## rhombohedral TaK₃SeTe₃ in R3m, +1% uniaxial strain along [0001]
HSE06 results
calculated smallest direct gap: 2.057 eV
directionally averaged hole effective mass (harmonic mean): 0.704 m_e

## triclinic C₁₆H₁₆N₂S₄ in P1̄
r2SCAN+D3(BJ) results
calculated smallest direct gap: 2.096 eV

## Sn2Hg2S3Te in R3m
PBEsol results
remark: doubtful: the gap is so narrow that the bands may be crossed or inverted
calculated smallest direct gap: 0.398 eV

## triclinic C₃H₆N₈ in P1̄, +2% biaxial strain in the (001) plane, other dimensions held
HISS results
calculated smallest direct gap: 5.973 eV

## SrSnHf2O6 in R3
DD-r2SCANH results
calculated smallest direct gap: 4.985 eV

## orthorhombic Ga₅Sb₂AsS₃ in Pmm2
HISS results
calculated smallest direct gap: 1.269 eV

## monoclinic LaCN₂Cl in P2₁/m
vdW-DF results
calculated smallest direct gap: 3.493 eV

## GeH2ClI in Pna21, at 2 GPa
HSE06+D3 results
calculated smallest direct gap: 4.459 eV

## Al8As3Sb5 in R3m
PBEsol results
calculated smallest direct gap: 0.382 eV

## trigonal AlGaIn₆N₈ in P3m1, +1.2% biaxial strain in the (0001) plane
HSE06@PBE results
calculated smallest direct gap: 1.235 eV

## tetragonal Cs₂TeO₂F₄ in I4/mmm
mBJ results
calculated smallest direct gap: 5.684 eV

## cubic CdBa₂SeO₆ in Fm3̄m, on the lattice of Ba2MgSeO6
HSE06 results
calculated smallest direct gap: 2.300 eV
median optical transition energy E_med: 11.11 eV

## orthorhombic Sn₂Ba in Pnma
B3LYP results
remark: doubtful
calculated smallest direct gap: 1.166 eV

## cubic spinel zinc gallate, +1% biaxial strain in the (001) plane
LDA results
calculated smallest direct gap: 2.604 eV

## rhombohedral AlY₃O₆ in R3, at 9 GPa
r2SCAN results
calculated smallest direct gap: 5.308 eV

## trigonal ZrLiNaF₆ in P312
PBEsol results
calculated smallest direct gap: 6.991 eV